1. Y$_2$HfO$_5$ (Cmcm), (100)-oriented surface, outermost layer Y$_2$HfO$_5$, subsurface Y$_2$HfO$_5$, from the bulk band edges: HSE06 ionization energy 6.31 eV
2. MgPt5P (P4/mmm), (001) surface, ending in half a plane of P over 2 Pt: r2SCAN outer atoms move out from slab middle (P) -0.39 Å